First-principles data

[DFT-r2SCAN] tetragonal Sc2ZrIr9 in P4/mmm, neutral V_Sc defect, 24 atoms per supercell: mean radial shift ⟨Δr⟩ of the defect's first neighbours (negative if inward) = -0.102 Å, largest displacement magnitude among host-lattice atoms = 0.166 Å